Computed values

hexagonal CaNiO₃ [P6₃mc, #186] by r2SCAN+U -> energy separation between the two highest valence bands 0.38 eV
tetragonal AgMg₂AlTe₄ [I4̄2m, #121] by r2SCAN+rVV10 -> electron band mass 0.19 m_0
La2Rh5Zn2In [P4/mbm] by r2SCAN -> real part of the dielectric function at 633 nm -1.2, imaginary relative permittivity (2nk) at 633 nm 17
triclinic C₇H₈N₂O₈ [P1̄, #2] by r2SCAN+rVV10 -> E_above_hull 161 meV/atom, atomisation energy per atom 4.93 eV atom⁻¹, calculated density 1.86 g/cc
triclinic TlCdFe₂Cl₈ [P1, #1] by r2SCAN+U+rVV10 -> magnetization M 0.08 Bohr magnetons per atom
orthorhombic CaZnHf₂N₄ [Cmcm, #63] by r2SCAN shifted to the HSE06 gap -> refractive index in the long-wavelength limit 2.69, electronic dielectric constant 7.24, index of refraction n for 589 nm light 3.00, long-wavelength Δn 0.141, Δn at 589 nm 0.392, absorption threshold for vertical transitions at α = 1 μm⁻¹ 2.15 eV
monoclinic VCrAl [C2/m, #12] by r2SCAN -> Cr quadrupolar coupling constant CQ (absolute value) 13.0 MHz, highest NQR transition frequency for Cr 6.77 MHz, Al-site Vzz -2.23 ×10²¹ V/m², ηQ(Al) 0.15, Al quadrupolar coupling constant CQ (absolute value) 7.89 MHz, highest NQR transition frequency for Al 2.36 MHz
orthorhombic ordered Mg₀.₅Zn₀.₅Ga₇ [Cmmm, #65] by r2SCAN -> resistivity × MFP, worst axis 9.25 ×10⁻¹⁶ Ω m²